Calculated properties

amorphous SiO2 surface with an OH density of 4.1 nm⁻², reaction O-[C5H13O2Si]* + Hf(NEtMe)4 → O-Hf(NEtMe)3* + [C5H13O2Si]NEtMe (Hf(NEtMe)4 = tetrakis(ethylmethylamido)hafnium) at a full inhibitor layer of trimethoxy(propyl)silane (bound by Si(nPr)(OMe)3 + H* → SiC5H13O2* + CH4O; 2.8 per nm²), less one molecule per cell,, supercell area of 1.45 nm² by HSE06-D3(BJ)//r2SCAN+rVV10 (remark: not checked against measurements; one patch of a glass that a learned potential made; the slab has a lower form) -> transition-state energy (relative to the separated reactants) 1.42 eV, reaction energy (from the separated reactants to the adsorbed products) 0.79 eV, reaction energy (from the separated reactants to the separated products) -0.46 eV
clean W(110) surface, reaction HfCpCl3 → Hf(C5H5)Cl2* + Cl* (HfCpCl3 = trichloro(cyclopentadienyl)hafnium) at a full inhibitor layer of bis(dimethylamino)dimethylsilane (bound by SiMe2(NMe2)2 → SiC4H12N* + C2H6N*; 1.3 per nm²), supercell area of 1.48 nm² by optB88-vdW//r2SCAN+rVV10 (remark: not checked against measurements) -> transition-state energy (relative to the separated reactants) 0.70 eV, activation barrier (from the adsorbed state) 1.37 eV, reaction energy (from the separated reactants to the adsorbed products) 0.52 eV
bare Cu(111), reaction HfCp(NMe2)3 → C11H22HfN3* + H* (by C-H scission; HfCp(NMe2)3 = (cyclopentadienyl)tris(dimethylamido)hafnium) at a full inhibitor layer of 2,2,6,6-tetramethyl-3,5-heptanedione (enol) (bound by Hthd → C11H19O2* + ½ H2; 1.3 per nm²), less one molecule per cell,, 1.48 nm² cell by optB88-vdW//r2SCAN+rVV10 (remark: not checked against measurements; the inhibitors move aside, over an unknown barrier) -> transition-state energy (relative to the separated reactants) -0.81 eV, activation barrier (from the adsorbed state) 0.77 eV, shift of the transition-state energy by the inhibitor (inhibited less uninhibited surface, each at its best site) -0.27 eV
amorphous HfO2 surface with an OH density of 6.7 nm⁻², reaction O-H* + Ti(NMe2)4 → O-Ti(NMe2)3* + HNMe2 (Ti(NMe2)4 = tetrakis(dimethylamido)titanium), supercell area of 1.19 nm² by optB88-vdW//r2SCAN+rVV10 (remark: r2SCAN+rVV10 missed its lab check on barriers; one patch of a glass that a learned potential made; other bonds change too) -> transition-state energy (relative to the separated reactants) -1.56 eV
a-Si3N4 slab terminated by NH2 (4.3 nm⁻²) and NH (4.3 nm⁻²), reaction N-H* + Hf(NMe2)4 → N-Hf(NMe2)3* + HNMe2 (Hf(NMe2)4 = tetrakis(dimethylamido)hafnium) at a full inhibitor layer of 2,2,6,6-tetramethyl-3,5-heptanedione (enol) (bound by Hthd + NH2* → C11H19O2* + NH3; 1.7 per nm²), supercell area of 1.16 nm² by r2SCAN+rVV10 (remark: not checked against measurements; from a constrained structure, not a true saddle; its edge-sharing tetrahedra may be unusually reactive; one patch of a glass that a learned potential made; the slab has a lower form) -> transition-state energy (relative to the separated reactants) 5.46 eV, activation barrier (from the adsorbed state) 6.14 eV, shift of the transition-state energy by the inhibitor (inhibited less uninhibited surface, each at its best site) 6.37 eV
amorphous Al2O3 surface with an OH density of 7.2 nm⁻², reaction [C6H6N]* + HfCl4 → Cl* + [C6H6N]HfCl3 at a full inhibitor layer of aniline (bound by aniline + OH* → C6H6N* + H2O; 4.5 per nm²), supercell area of 1.11 nm² by rev-vdW-DF2//r2SCAN+rVV10 (remark: not checked against measurements; from a constrained structure, not a true saddle; one patch of a glass that a learned potential made; the constraint may raise the top; the slab has a lower form; the true top may be higher) -> transition-state energy (relative to the separated reactants) 2.03 eV, activation barrier (from the adsorbed state) 2.33 eV
clean Ru(0001) surface, reaction RuCp2 → C10H9Ru* + H* (by C-H scission; RuCp2 = bis(cyclopentadienyl)ruthenium) at a full inhibitor layer of acetylacetone (enol) (bound by Hacac → C5H7O2* + ½ H2; 2.5 per nm²), less one molecule per cell,, supercell area of 1.57 nm² by optB88-vdW//r2SCAN+rVV10 (remark: not checked against measurements) -> transition-state energy (relative to the separated reactants) -0.31 eV, activation barrier (from the adsorbed state) 0.56 eV, shift of the transition-state energy by the inhibitor (inhibited less uninhibited surface, each at its best site) 1.25 eV, reaction energy (from the separated reactants to the adsorbed products) -0.60 eV
pristine TiN(100), reaction Mo(PhEt)2 → Mo(PhEt)* + PhEt* (Mo(PhEt)2 = bis(ethylbenzene)molybdenum) at a full inhibitor layer of aniline (bound by aniline → C6H6N* + ½ H2; 4.5 per nm²), supercell area of 1.78 nm² by r2SCAN+rVV10 (remark: not checked against measurements; a structure isn't fully relaxed; a surface atom is drawn up, over an unknown barrier; from a constrained structure, not a true saddle; its electronic state is in doubt) -> transition-state energy (relative to the separated reactants) 4.71 eV, shift of the transition-state energy by the inhibitor (inhibited less uninhibited surface, each at its best site) 4.74 eV
clean Mo(110) surface, reaction Mo(CO)6 → Mo(CO)5* + CO* at a full inhibitor layer of methanesulfonic acid (bound by MeSO3H → CH3SO3* + ½ H2; 5.9 per nm²), less one molecule per cell,, supercell area of 1.54 nm² by rev-vdW-DF2//r2SCAN+rVV10 (remark: not checked against measurements; an unconfirmed saddle; the reference layer relaxed to a lower form) -> transition-state energy (relative to the separated reactants) 0.77 eV, activation barrier (from the adsorbed state) 1.16 eV, shift of the transition-state energy by the inhibitor (inhibited less uninhibited surface, each at its best site) 5.40 eV
H-free amorphous silicon oxycarbide with 9 at.% C (Si42C10O64 model), reaction Si-O + HF → Si-F + H-O of one molecule with one Si-O bond, one site picked for a low-lying TS, d(Si–O) = 1.7 Å, ∠Si–O–Si = 125°, attacked Si bound to 3 O + 1 C, leaving O to 2 Si by r2SCAN+rVV10 (remark: barely checked against measurements; the glass is a bond-switching model; probably about 0.2 eV too low, to judge by coupled cluster on molecules) -> transition-state energy (relative to the free gas and the empty glass) -0.04 eV, activation barrier (from the molecule's lowest state beside the bond) 0.38 eV